First-principles data

DD-r2SCAN predicts that the Sn(Hf)–Vac(O) pair in baddeleyite-type hafnia (3-coordinate O site, mean O–Hf bond length 2.08 Å, spin-only moments 1 μB (charge +1) and 0 μB (charge 0)) (remark: one charge is never the lowest (negative U); the host also self-traps holes; such barriers missed their lab check, and real ones can be far lower) has a classical hole capture barrier at charge 0 from the configuration coordinate diagram of 0.84 eV and a Marcus barrier height for hole trapping at the defect with charge 0 of 0.61 eV.